* MoBr4 on Si-terminated Mo3Si(110) with 14.8 H atoms per nm² preadsorbed, supercell area of 1.35 nm²: RPBE//rev-vdW-DF2 (remark: the same calculation in rev-vdW-DF2 missed its lab check on clean surfaces; the layer rearranges into a higher form than its reference, and a lower one may exist; an adsorbed state may be short-lived; it may split as it lands) E_ads − E_ads(clean surface), positive if weaker 0.67 eV
* CH3CH(CH3)OH adsorbate on Ru(0001) with a preadsorbed chd density of 1.9 nm⁻², 1.59 nm² cell, chd: 1,3-cyclohexadiene: r2SCAN+rVV10//rev-vdW-DF2 (remark: the same calculation in rev-vdW-DF2 missed its lab check on clean surfaces; the clean surface's cell may differ in width) E_ads − E_ads(clean surface), positive if weaker 0.34 eV